Computed values

Ba4Sn2Bi5 (space group P2/m) / r²SCAN / mean distance from Sn to its 3 nearest neighbours: 3.005 Å
MgPb2HgSe4 (space group I-42m) / HSE / formation energy: -0.58 eV/atom
Pd6Au2Ag (space group C2/m), (001) face, t_film = 7.9 Å / r²SCAN / density of states within about 0.2 eV of the Fermi level: 1.120 states/eV per atom
CrSbSe (space group P213) / PET-OMat-S (machine-learned potential) / formation energy: -0.20 eV/atom
In3GaAl2N6 (space group R3), substitutional Si on the Ga site (SiGa), 1-in-4 replacement / HSE / computed widest gap near the Fermi level: 1.785 eV / computed gap between filled and empty levels: 0.000 eV
VMnAl2 (space group P4/mmm), neutral Mn-on-V antisite, 32-atom cell / PBEsol+DMFT / largest lasting moment of a d shell in the paramagnet: 2.703 μB / largest instantaneous moment of a d shell: 3.059 μB
CaAl2O4 (space group P2_1/m), substitutional H on the O site (HO) (site 3 of 4), with 12.5% hydrogen / r²SCAN / computed widest gap near the Fermi level: 4.570 eV
Pb6Cd2SeTe7 (space group Pm), neutral antisite Te on the Pb sublattice (TePb) (site 5 of 6), 32-site supercell, all Δμ = 0 relative to the elemental phases / HSE (remark: doubtful: it includes the strain energy of another functional's geometry) / formation energy: 1.52 eV
K8Au2TeCl5 (space group Cmmm), pair in the far arrangement / r²SCAN / net spin moment of the cell: 2 μB / largest spin moment on one atom: 0.669 μB
RbKMg6Cd2P6 (space group Fmm2) / r²SCAN / energy of mixing from KMg3CdP3 and RbMg3CdP3 in the Pmm2 structure: 0.485 meV/atom
SrCoNi2 (space group R-3m), (11-20) surface, 6.0 Å film / r²SCAN / magnetic moment: 0.77 μB/atom
Mn4PSbAs2 (space group Cm) / GGA-PBEsol / density of states within about 0.4 eV of the Fermi level: 0.692 states/eV per atom / spin polarisation near the Fermi level: -38.50 % / largest spin moment on one atom: 1.824 μB / energy of mixing from Mn4PAs3 and Mn4PSb3 in the Pm structure: 33.57 meV/atom
CoPt3 (space group Pm-3m), substitutional Sn on the Pt site (SnPt), 1-in-24 replacement / BEEF-vdW / density of states within about 0.4 eV of the Fermi level: 1.216 states/eV per atom / spin polarisation near the Fermi level: -47.16 % / largest spin moment on one atom: 1.919 μB
CsKHgTe (space group P4_222) / r²SCAN / hole mass (harmonic mean over directions): 0.774 m_e
BaSi2 (space group R-3m), Sr substituting for Ba, 1 in 8 / MACE-MPA-0 (machine-learned potential) / substitution energy: -0.19 eV
Na2AuSn3 (space group P6_3/mmc), neutral Na vacancy defect (VNa) (16-fold site), 24-site supercell, all Δμ = 0 relative to the elemental phases / r2SCAN+SOC (remark: doubtful: it includes the strain energy of another functional's geometry) / formation energy: 1.19 eV
La2Ni2O5 (space group P4_2/m) / HSE / lattice constant a: 6.614 Å / lattice constant c: 5.375 Å / density: 6.713 g/cm³ / mean distance to the nearest neighbour: 2.047 Å / shortest distance between two atoms: 1.897 Å
Pd8Cu (space group I4/mmm), (110) face, t_film = 17.3 Å / OFR2 (remark: doubtful: it includes the strain energy of another functional's geometry) / surface energy: 1.80 J/m2
K2PbSeTe (space group P-1), substitutional Sn on the Pb site (SnPb), 1-in-6 replacement / DD-RSH-CAM / computed widest gap near the Fermi level: 1.932 eV / computed gap between filled and empty levels: 1.932 eV
CaPb2Te3 (space group Immm) / SevenNet-0 (machine-learned potential) (remark: without LO-TO splitting) / highest zone-center phonon: 140 cm-1
Ta6V7 (space group R-3m), (10-11) face, t_film = 4.3 Å / HSE / work function: 4.12 eV
CsZnAs (space group P-6m2), (11-20) face, t_film = 6.3 Å / HSE / surface energy: 0.31 J/m2
ScHfIrPd (space group F-43m), (110) face, t_film = 11.5 Å / HISS+SOC / work function: 3.88 eV
AgCu2Cl4 (space group P-42m), neutral Ag vacancy defect (VAg), 28-site supercell, all Δμ = 0 relative to the elemental phases / HSE (remark: doubtful: it includes the strain energy of another functional's geometry) / formation energy: 0.86 eV
ScHfAg, film, in (001) orientation,, approximately 12 Å in thickness, {001}-oriented in the parent tetragonal frame, yttrium in place of the outermost scandium / SOGGA / density of states within about 0.2 eV of the Fermi level: 1.384 states/eV per atom
CsCoCl3 (space group P6_3/mmc), substitutional Fe on the Co site (FeCo), 1-in-6 replacement / GGA-PBEsol / lattice constant a: 7.139 Å / lattice constant c: 5.786 Å / mean distance from the doped site to its 6 nearest neighbours: 2.402 Å / change in volume per atom: 0.389 %
La4Ag3Cu (space group P4/mmm), Cd substituting for Ag (8-fold site), 1 in 12 / r²SCAN / density of states within about 0.4 eV of the Fermi level: 0.964 states/eV per atom
SrCuMnTe3 (space group P2_1/m) / GGA-PBEsol / density of states within about 0.4 eV of the Fermi level: 0.449 states/eV per atom / spin polarisation near the Fermi level: 63.55 % / largest spin moment on one atom: 3.857 μB
TaSe2, neutral antisite Ta on the Se sublattice (TaSe) in a sheet, Se-rich environment, 36 atoms per supercell / r²SCAN / formation energy: 6.36 eV
Sn4GeTe5 (space group I4), (100) surface, 9.8 Å film / HSE12 / computed smallest direct gap: 1.227 eV
TiMo2Al8 (space group Cm) / TM / density of states within about 0.4 eV of the Fermi level: 0.441 states/eV per atom
Ir3Pt (space group P4/mmm), neutral Ir vacancy (next to 12 Ir), 48-atom cell / r²SCAN / mean outward shift of the defect site's first shell of neighbours: -0.054 Å / largest shift of a host atom: 0.070 Å